compound	case	theory	anion switching displacement relative to the cations (mean) [Å]	effective anion charge averaged over the switching path [e]
polar orthorhombic (Pca21) HfO2 with Mg on 3.12% of the cation sites and Nb on 6.25% of the cation sites	stress-free, one quasi-random Hf29Nb2MgO64 cell, uniform polarization reversal with the polar and spacer layers swapping roles	r2SCAN+rVV10	0.566	-1.97